Within r2SCAN+rVV10, the reaction [C2H5O]* + MoF6 → F* + [C2H5O]MoF5 at a full inhibitor layer of ethanol (bound by EtOH + OH* → C2H5O* + H2O; 3.4 per nm²), less one molecule per cell, on amorphous SiO2 with 4.1 OH per nm² (1.45 nm² cell) (remark: not checked against measurements; one patch of a glass that a learned potential made; the slab has a lower form) is found to have an apparent activation energy relative to the separated reactants of 0.69 eV, a barrier height measured from the adsorbed state of 1.05 eV, a reaction energy to the adsorbed products, relative to the separated reactants of -0.96 eV and a reaction energy to the fully separated products, referenced to the separated reactants of -0.51 eV.